Crystal; Symmetry; Theory; Result
Cu₂MnTe₄Zn; I4̄2m; r2SCAN+rVV10; "one-dimensional r.m.s. amplitude of vibration of copper atoms at 298 K 0.150 Å; one-dimensional r.m.s. amplitude of vibration of zinc atoms at 298 K 0.152 Å; one-dimensional r.m.s. amplitude of vibration of manganese atoms at 298 K 0.144 Å; one-dimensional r.m.s. amplitude of vibration of tellurium atoms at 298 K 0.138 Å"
zinc indium selenide; I4̄; r2SCAN and r2SCAN+rVV10; "largest electro-optic tensor element r_ij 4.44 pm/V; maximum n³r 80.0 pm/V; maximum electro-optic figure of merit n³r/ε (ε along the field) 7.82 pm/V"